DD-RSH-CAM gives B on Sb's site in Al8SbAs7 (F-43m) (an ordered alloy) (remark: a further charge may be stable) a highest stable charge of 0.00 e and a lowest stable charge of -2 e.